CGeOPb (P3m1) by AM05 => mean Fermi velocity ⟨v_F⟩ 2.880 10⁵ m/s
AlMoN2 (P4/mmm), lattice parameters set to MoVN2 values by PBE => mean Fermi velocity ⟨v_F⟩ 5.470 10⁵ m/s
GdPd3 (Pm-3m) by PBE => mean Fermi velocity ⟨v_F⟩ 4.908 10⁵ m/s, largest local spin magnetic moment μ_spin 7.069 Bohr magnetons
hcp ruthenium (P6_3/mmc) by PBEsol (remark: doubtful) => mean Fermi velocity ⟨v_F⟩ 6.574 10⁵ m/s
YSc (P-6m2), +1.2% biaxial strain in the (0001) plane by PBE (remark: doubtful) => mean Fermi velocity ⟨v_F⟩ 2.443 10⁵ m/s
AuCu3-type In3Sc by WC (remark: doubtful) => mean Fermi velocity ⟨v_F⟩ 5.763 10⁵ m/s
L12 Ni3Pt (Pm-3m) by revTPSS (remark: doubtful) => mean Fermi velocity ⟨v_F⟩ 2.529 10⁵ m/s
AsNbPTa (Imm2), +1.5% biaxial strain parallel to (001), zero out-of-plane strain by PBEsol => mean Fermi velocity ⟨v_F⟩ 3.406 10⁵ m/s
tellurium (Te) (Pm-3m), under biaxial strain of -1.2% in the (001) plane by PBE => mean Fermi velocity ⟨v_F⟩ 15.49 10⁵ m/s, direction-averaged in-plane stress σ_ip (positive for tension) -1.512 GPa
ordered In0.75Ga0.25 (Cmmm), under 4 GPa pressure by PBEsol (remark: doubtful) => mean Fermi velocity ⟨v_F⟩ 11.13 10⁵ m/s
NbAs2 (I4/mmm) by LDA (remark: doubtful) => mean Fermi velocity ⟨v_F⟩ 8.119 10⁵ m/s
In2NP (P-6m2) by LDA => mean Fermi velocity ⟨v_F⟩ 2.433 10⁵ m/s